Task: estimate the EAM (force field) result for W7Mo (space group C2/m).
Answer: atomic volume 15.9 A^3/atom